First-principles data

* phosphorus replacing ruthenium at a Σ5 (310)[001] symmetrical tilt boundary in CsCl-structured RuAl, solute coverage 1.18 atoms/nm²: RPBE (remark: not checked against measurements) energy of segregation from the same kind of site in bulk RuAl to the most stable site (negative if bound) -2.27 eV